DFT results

| Crystal | Space group | Case | Functional | Result |
|---|---|---|---|---|
| monoclinic hafnium oxide | #14 | S_O–Ti_Hf pair, charge -2, spin 1, on the O site with 3 Hf at a mean 2.08 Å, about C1 symmetry, nucleus: O with 2 Hf at 1.99 to 2.03 Å and 1 Ti at 2.19 Å, 2.19 Å from the atom with the most spin | hybrid DFT (HSE06) | isotropic hyperfine parameter a for ¹⁷O 2.08 MHz; anisotropic ¹⁷O hyperfine coupling constant b (A∥ = a + 2b) -0.55 MHz; ¹⁷O quadrupole coupling constant 1.20 MHz; quadrupole asymmetry parameter 0.62; ∫(ρ↑ − ρ↓) dV over the atom's Voronoi cell 0.034 electrons; local s-channel spin population (PAW-sphere projection) -0.001 electrons |
| theta-Al2O3 | C2/m | Hf on Al's site, charge 0, spin 1/2, on the Al site with 6 O at a mean 1.93 Å, about Cs symmetry, nucleus: O with 3 Al at 1.75 to 1.88 Å, 3.43 Å from the atom with the most spin | DD-PBE0 on HSE06 geometries | isotropic hyperfine parameter a for ¹⁷O -27.9 MHz; anisotropic ¹⁷O hyperfine coupling constant b (A∥ = a + 2b) -2.70 MHz; ¹⁷O quadrupole coupling constant 2.96 MHz; ∫(ρ↑ − ρ↓) dV over the atom's Voronoi cell 0.039 electrons |